When germanium–oxygen bond rupture by H2O2 in water, with the oxygen–oxygen bond preserved, for the GeF3–OSi(OH)3 cluster representing germanium silicate (3 extra explicit H2O, [etchant] = 1 M, associative pathway) is calculated with r2SCAN-D4/SMD//B3LYP-D4 (remark: this method missed its lab check; counts from a minimum that may not be reached), the Gibbs energy barrier at 25 °C (largest rise from the reactants or any minimum reached first, even off the path) is 40.9 kJ/mol and the log10 of the Eyring rate per bond in s⁻¹ (25 °C, 1 mol/L of etchant) is 5.6. When the oxidation of the Si-Si bond in the SiH3-SiH3 cluster (a model for silicon) by H2O2 in aqueous medium (pathway other than the lowest located, oxidation via two or more elementary steps, 2 additional waters treated explicitly, 1 molar etchant) is calculated with ωB97M-V/SMD//B3LYP-D4 (remark: this method missed its lab check; a structure keeps a stray imaginary mode), the Gibbs energy barrier at 25 °C (largest rise from the reactants or any minimum reached first) is 120.0 kJ/mol. We ran rev-vdW-DF2 on the sublimation 1/2 Zr2(C7H17N2O)2(OEt)6(s) → ZrC13H32N2O4(g) (C7H17N2O has SMILES CN(C)CC([O-])CN(C)C) (disordered molecular solid treated as ordered, P-1 symmetry, primitive cell of 2 formula units, packing assumed from the corresponding titanium compound) (remark: this method missed its lab check on differences between like compounds; this functional's sublimation energies depend on the pseudopotentials) and found that its static sublimation energy (no vibrations) is 174.5 kJ/mol and its sublimation enthalpy at 298 K (estimated as the static energy minus 2RT) is 169.5 kJ/mol. When an O atom (bonded to 3 Ga; 1.94 Å from the defect) at an O vacancy with one H 4.1 Å away (charge +1; as H on metal; the missing O was bonded to 3 Ga; the metals nearest to the vacant site are Ga at 2.2 Å, Ga at 2.6 Å, Ga at 2.9 Å, Ga at 3.1 Å and Ga at 3.1 Å) in In-Ga-O in the amorphous phase (In:Ga at. ratio 1:5) is calculated with LAK on r2SCAN geometries (remark: such values missed their lab check; a learned potential made the glass), the quadrupole coupling C_Q of ¹⁷O is 5.14 MHz. When As on Ge's site next to a vacancy of Ge in rutile GeO2 in P42/mnm (charge -2, spin 1/2, about C1 symmetry) is calculated with DD-PBE0 on HSE06 geometries, the net spin on all the As atoms is 0.00 electrons, the net spin on all the Ge atoms is -0.02 electrons and the net spin on all the O atoms is 1.02 electrons. When a Cl atom (bonded to Si; one of 2 alike) of intact adsorbed SiCl4 on hydroxylated anatase TiO2(001) surface (4.7 terminal OH/nm²) (at a coverage of 0.78/nm²) is calculated with PBEsol ΔSCF on r2SCAN+rVV10 geometries (remark: not checked against measurements; the real surface's full reconstruction is left out), the core-level Cl 2p3/2 binding-energy shift (relative to Cl bonded to Si in gaseous SiCl4) is -1.70 eV. When the reaction SiClN(CH3)2* → SiN(CH3)2* + Cl* on Si-terminated MnP-type RhSi(011) (axes b < a < c) is calculated with harmonic transition-state theory on rev-vdW-DF2 (remark: this method missed its lab check on barriers), the log10 of the forward rate constant in s⁻¹ (200 °C) is 6.5, the log10 of the forward rate constant in s⁻¹ (300 °C) is 7.6, the log10 of the forward rate constant in s⁻¹ (400 °C) is 8.4 and the log10 of the backward rate constant in s⁻¹ (300 °C, per site at unit coverages) is 9.9. When gaseous Cr(CO)5(PH3) (name: pentacarbonyl(phosphine)chromium) is calculated with ωB97M-V without VV10//ωB97X-D3(BJ) (remark: not checked against measurements), the mean static electronic polarizability is 20.2 Å³. When a layer of atomic O on the Pt(111) surface (oxygen coverage 10.6 nm⁻²) is calculated with BEEF-vdW on rescaled rev-vdW-DF2 geometries (remark: the same calculation in rev-vdW-DF2 missed its lab check on pure metals; the layer reconstructs the surface, and other reconstructions may be lower), the mean adsorption energy per O atom (O taken from gaseous H2O minus H2, negative if exothermic) is 1.63 eV. When an O atom (bonded to 2 In and 2 Zn; 2.72 Å from the defect) (the lower in coupling of 2 such) at an O vacancy holding two H (charge 0; as two H on metals; the missing O was bonded to 3 In and 1 Zn; nearest metals Zn at 2.3 Å, In at 2.3 Å, In at 2.4 Å, In at 2.5 Å and In at 3.0 Å) in amorphous In-Ga-Zn-O (In:Ga:Zn = 1:3:6) is calculated with HSE06 on r2SCAN geometries (remark: such values missed their lab check; a learned potential made the glass), the quadrupole coupling C_Q of ¹⁷O is -1.95 MHz. We ran PBEsol ΔSCF on r2SCAN+rVV10 geometries on an N atom (in C6H14NSi; bonded to 2 C and Si) of reacted SiH3(NiPr2) (split into C6H14NSi (on Pd) and 3 × H (on Pd)) on bare Pd(111) (coverage 0.95 per nm²) (remark: not checked against measurements; other products may be lower) and found that its core-level N 1s binding-energy shift (relative to N bonded to 2 C and Si in gaseous SiH3(NiPr2), after adding the adsorbate-free surface's work function) is -0.33 eV. When the Si(NH2)2(OH)-NHSiH3 + H2O reaction in aqueous solution (Si–N cleavage, silicon nitride cluster model) (without additional explicit water molecules, etchant 1 mol L⁻¹, associative route) is calculated with ωB97M-V/SMD//B3LYP-D4 (remark: this method missed its lab check; probably overstates the barrier, as another protonated group would leave first; ωB97M-V's Si-N barriers are far below those from measured etch rates), the gas-phase electronic part of the Gibbs energy barrier at 25 °C is 136.3 kJ/mol, the continuum solvation part of the Gibbs energy barrier at 25 °C is -21.1 kJ/mol, the zero-point part of the Gibbs energy barrier at 25 °C is -12.6 kJ/mol, the thermal enthalpy part of the Gibbs energy barrier at 25 °C is -0.1 kJ/mol and the entropic (-TΔS) part of the Gibbs energy barrier at 25 °C is -1.7 kJ/mol. We ran LAK on r2SCAN geometries on P-4m2 Si3Ge with 7.5×10²⁰ Be atoms/cm³ occupying 6.25% of the Ge positions (ordered alloy, periodic dopants in charge state q = 0, undoped lattice parameters from r2SCAN, w/o SOC) (remark: not checked against measurements) and found that its dopant scattering potential for holes (rms matrix element times cell volume, between states 0.57 Å⁻¹ apart and 0.32 eV from the band edge) is 120 eV Å³. We ran LC-ωPBE-D3(BJ)/SMD//B3LYP-D4 on the cleavage of the Si–O bond in Si(OH)3-OH by aqueous NH3 (3 extra explicit H2O, [etchant] = 1 M, associative pathway) (remark: this method missed its lab check) and found that its Gibbs energy of the product complex relative to the separated reactants (25 °C) is 80.3 kJ/mol. We ran DFT-LDA on wurtzite GaN with Lu on 33.3% of the cation sites ((0001) film at 0% biaxial strain, one quasi-random Ga32Lu16N48 cell, uniform polarization reversal through the layered hexagonal structure) (remark: not checked against measurements) and found that its switching barrier is 338.0 meV per formula unit, its energy of the reversed state relative to the start, with the dopants left in place is 1.5 meV per formula unit and its spontaneous polarization (half the charge switched along c) is 113.8 μC/cm². When randomly placed interstitial O atoms in TiSi2 in Cmcm (3.0 per 100 lattice sites, begun on the site that a later DFT search found) is calculated with r2SCAN on PBEsol geometries, the rough share of the projected density of states at the Fermi level (on Ti) is 83 %, the rough share of the projected density of states at the Fermi level (on Si) is 16 % and the rough share of the projected density of states at the Fermi level (on O) is 1 %.